DFT results

| Compound | Space group | System | Functional | Remark | Result |
|---|---|---|---|---|---|
| an α-In2Se3-type monolayer of In2S3 | - | uniform polarization reversal at fixed lattice, at the transition state | r2SCAN+rVV10 | not checked against measurements | min. In-S bond length (In CN 6) 2.51 Å; largest In-S separation within the 6-atom coordination shell of In 2.96 Å; min. In-S bond length (In CN 4) 2.41 Å; largest In-S separation within the 4-atom coordination shell of In 2.53 Å |
| InP | F-43m | ordered alloy with S on 1 of 8 P sites, neutral In8P7S cell of symmetry F-43m, in shear on (111) along [11-2], other stresses relaxed | r²SCAN | - | shortest In–S bond length at peak stress among bonds present in the unstrained crystal 2.64 Å; longest In-S distance at maximum stress among pairs that are neighbours in the undeformed lattice 2.71 Å; shortest In–P bond length at peak stress among bonds present in the unstrained crystal 2.54 Å; longest In-P distance at maximum stress among pairs that are neighbours in the undeformed lattice 2.64 Å |